DFT results

With PBEsol, we obtain for AlNi3Zn2 (Cmmm, #65) a lowest zone-centre optic mode frequency (negative when imaginary) of 137.3 cm⁻¹.
Calculations on GaAlB2N4 (R3m) with r²SCAN yield a lowest zone-centre optic mode frequency (negative when imaginary) of 139.6 cm⁻¹, a lattice thermal conductivity at room temperature, averaged over x, y and z of 20.69 W/m·K, a lattice contribution to the thermal conductivity normal to the c axis at room temperature of 23.52 W/m·K and an orientation-averaged phonon thermal conductivity at room temperature for isotopically pure material of 21.22 W/m·K.
With CHGNet 0.3.0 (machine-learned potential), we obtain for GeS2 (P3121, #152) (-0.75% biaxial strain in the (0001) plane) a lowest zone-centre optic mode frequency (negative when imaginary) of 55.75 cm⁻¹.
Calculations on MgSe2Te2Zn3 (P3m1, #156) (-3.6% biaxial strain in the (0001) plane, other dimensions held) with r²SCAN yield a lowest zone-centre optic mode frequency (negative when imaginary) of 25.85 cm⁻¹.
Calculations on Mg2CoAl3 (P63/mmc) with PET-OMat-S (machine-learned potential) yield a lowest zone-centre optic mode frequency (negative when imaginary) of 121.2 cm⁻¹.
With EAM (force field), we obtain for Cu4Pt (I4/m, #87) a lowest zone-centre optic mode frequency (negative when imaginary) of 130.8 cm⁻¹.
Calculations on Al2In2PAsSb2 (Fmm2) with HSE06 yield a lowest zone-centre optic mode frequency (negative when imaginary) of 64.65 cm⁻¹.
Calculations on Ba3LaO4 (I4/mmm, #139) with PBEsol yield a lowest zone-centre optic mode frequency (negative when imaginary) of -59.55 cm⁻¹.
Calculations on Hg2SnSiP4 (I-4) with PET-OMat-S (machine-learned potential) yield a lowest zone-centre optic mode frequency (negative when imaginary) of 36.71 cm⁻¹.
Calculations on Cu2O (Pn-3m, #224) with r²SCAN yield a lowest zone-centre optic mode frequency (negative when imaginary) of 72.09 cm⁻¹.
With HSE06, we obtain for Cd5Se3Te2 (R3m, #160) a lowest zone-centre optic mode frequency (negative when imaginary) of 22.65 cm⁻¹.
Calculations on BeCd2ZnTe4 (R3m) with PBEsol yield a lowest zone-centre optic mode frequency (negative when imaginary) of 24.47 cm⁻¹.
With PBEsol, we obtain for Ag2BInS4 (I-4, #82) a lowest zone-centre optic mode frequency (negative when imaginary) of 27.93 cm⁻¹.
With HSE06, we obtain for Rb2Ga2SiGe (P-6m2) (+3% biaxial strain in the (0001) plane, other dimensions held) a lowest zone-centre optic mode frequency (negative when imaginary) of 40.71 cm⁻¹.
Calculations on InV2 (I4/mmm, #139) (-3% biaxial strain in the (001) plane) with PBEsol yield a lowest zone-centre optic mode frequency (negative when imaginary) of 165.6 cm⁻¹.
With SevenNet-l3i5 (machine-learned potential), we obtain for AlAs3Ga4P2 (R3m, #160) (+3% biaxial strain in the (0001) plane) a lowest zone-centre optic mode frequency (negative when imaginary) of 47.00 cm⁻¹.
Calculations on Zn5Se4Te (I-4m2) (+2% biaxial strain in the (100) plane) with PBEsol yield a lowest zone-centre optic mode frequency (negative when imaginary) of 46.17 cm⁻¹.
Calculations on V2Se (P4/nmm) (on the lattice of Ta2Se) with r2SCAN+D3(BJ) yield a lowest zone-centre optic mode frequency (negative when imaginary) of -81.97 cm⁻¹.
With HSE06+D3(BJ), we obtain for Nb4ZrS9Te (P3m1) a lowest zone-centre optic mode frequency (negative when imaginary) of 23.83 cm⁻¹.
Calculations on O6PbSSr (P312, #149) with r²SCAN yield a lowest zone-centre optic mode frequency (negative when imaginary) of 64.47 cm⁻¹, a mean electronic dielectric constant ε∞ of 3.893, a n_avg (long-wavelength limit, mean over directions) of 1.973 and a birefringence Δn (ne − no) of -0.364.
With optB88-vdW, we obtain for Bi2Mg2Sr (I4/mmm, #139) a lowest zone-centre optic mode frequency (negative when imaginary) of 52.57 cm⁻¹.
With r2SCAN+D4, we obtain for BaFLiS (P4/nmm, #129) a lowest zone-centre optic mode frequency (negative when imaginary) of 82.99 cm⁻¹, a mean electronic dielectric constant ε∞ of 3.603, a n_avg (long-wavelength limit, mean over directions) of 1.898 and a birefringence Δn (ne − no) of -0.067.
Calculations on I4K2NaTl (P2/m, #10) with PBEsol yield a lowest zone-centre optic mode frequency (negative when imaginary) of 25.22 cm⁻¹, a mean electronic dielectric constant ε∞ of 3.688 and a n_avg (long-wavelength limit, mean over directions) of 1.921.
Calculations on RhCu2Al3 (P4/mmm) with PET-OMat-S (machine-learned potential) yield a lowest zone-centre optic mode frequency (negative when imaginary) of 110.9 cm⁻¹.